Calculated properties

We ran r2SCAN on a tetragonal TaPd12In3(103) slab (space group I4/mmm) and found that its surface energy is 1.52 J/m2.

We ran the study of a defect (r2SCAN, against HSE06's band edges, with one trapped carrier's self-interaction removed) on a Cu_{Be} center in tetragonal ordered BeTe0.75Se0.25 (space group P-4m2) and found that its mid-gap defect formation energy in the most favourable chemical-potential limit is 0.04 eV.

When a monoclinic Sc2SeS2(10-1) slab (space group C2/m) is calculated with r2SCAN, the surface energy is 0.54 J/m2.

We ran HSE06+D3 on tetragonal CuGa2AsSe2 (space group I-4m2) and found that its calculated smallest direct gap is 1.04 eV, its calculated energy gap including spin-orbit interaction is 0.95 eV, its crystal density is 5.61 g/cm³ and its signed distance to the hull of all other phases (positive above) is 15 meV atom⁻¹.